| Crystal | System | Theory | Remark | net GPC (Al, 100 °C) [atoms/nm²] | net GPC (Ru, 100 °C) [atoms/nm²] | net GPC (Al, 200 °C) [atoms/nm²] | net GPC (Ru, 200 °C) [atoms/nm²] | net GPC (Al, 300 °C) [atoms/nm²] | net GPC (Ru, 300 °C) [atoms/nm²] |
|---|---|---|---|---|---|---|---|---|---|
| thermal ALD of RuAl on Al-terminated RuAl(100) from Ru(Me-amd)2(CO)2, then Al(CH3CH(CH2)CH3)3 | doses: 10 Pa for 2 s then 100 Pa for 10 s, with 5 s purges, Me-amd: N,N'-dimethylacetamidinate | a mean-field microkinetic model on rev-vdW-DF2 (worse than guessing on published processes) | this model missed its lab check; depends on steps whose barriers are unknown; growth from the precursor alone may be false; the precursor already loosens a ligand as it lands; the model has no sink for the precursor's carbon, so any that stays limits growth; the cycles deposit an excess of the co-reactant's metal, with solid Al2O3 favoured; the co-reactant alone keeps depositing its own metal | 3.0 | 0.00 | 890 | 0.00 | 20000 | 0.00 |